Calculated properties

formula & space group & system & method & surface energy [J/m2] \\
\hline
Ag3 Ga2 Sr1(100) surface & No. 12 & 14.8 Å film & DFT-PBEsol & 0.8 \\
Mo1 Ni2(10-10) surface & No. 191 & 10.5 Å film & DFT-PBEsol & 3.0 \\
Au1 Cu1 Pd1 Sn2(11-20) surface & No. 156 & 6.6 Å film & DFT-r2SCAN & 0.8 \\
CoNi2Cu & I4/mmm & (100) surface, 7.0 Å film & EAM (force field) & 1.8 \\